Calculated properties

Compound & Space group & Case & Method & Remark & Result \\
\hline
Pt₃FeY₂Ge₄ & P4̄m2 & Pd atom occupying a Pt lattice site (4-fold site), 1-in-12 replacement & r2SCAN+SOC & - & density of states within about 0.4 eV of the Fermi level 0.452 states/eV per atom \\
ZrCo₆Si₄ & P6̄m2 & neutral Co vacancy (12-fold site), 33 atoms per supercell, pure elements as reference & HSE & doubtful: it includes the strain energy of another functional's geometry & formation energy 1.00 eV \\
BaN₆ & P2₁/m & - & HSE & - & volume 16.5 Å³/atom \\
PtRh & I4₁/amd & - & HSE12s & - & density of states within about 0.4 eV of the Fermi level 1.177 states/eV per atom \\
Pt₃SeS₅ & Cm & freestanding sheet, N = 2 layers & r2SCAN+rVV10 & - & hole mass (harmonic mean over directions) 0.766 m_e \\
TiMnAgS₄ & Imma & neutral antisite S on the Ag sublattice, 28 atoms per supercell, pure elements as reference & SevenNet-0 (machine-learned potential) & - & formation energy 1.05 eV \\
Cu₂Pd₄AlMg₉ & P1 & two widely spaced dopants & GGA-PBEsol & doubtful: the reference from which the result counts may be unsound & interaction energy of the pair (negative for attraction) 0.088 eV \\
Co₅Ru₄ & I4/mmm & - & DFT-LDA & - & density of states within about 0.4 eV of the Fermi level 1.414 states/eV per atom; largest spin moment on one atom 0.000 μB \\